Within r2SCAN + T-matrix and Boltzmann transport, K_C in diamond (C) (q = +1, 2S = 2, no scattering by free electrons or holes) (remark: this method missed its lab check on dopants that give free carriers; leaves out scattering by the defect's spin or reorientation) is found to have a lattice thermal conductivity at 300 K (1e17 defects/cm³) of 2320 W/(m K), a lattice thermal conductivity at 300 K (1e18 defects/cm³) of 2150 W/(m K), a lattice thermal conductivity at 300 K (1e19 defects/cm³) of 1450 W/(m K) and a lattice thermal conductivity at 300 K (1e20 defects/cm³) of 551 W/(m K). Ni_i in wurtzite AlN (space group P6_3mc) (uncharged defects, concentration 1×10^20 cm^-3) was studied in HSE06 (partly with r2SCAN force constants) + T-matrix and Boltzmann transport (remark: the same calculation in r2SCAN missed its lab check), where its lattice thermal conductivity at 300 K (perpendicular to c) equals 152 W/(m K) and its lattice thermal conductivity at 300 K (along c) equals 155 W/(m K).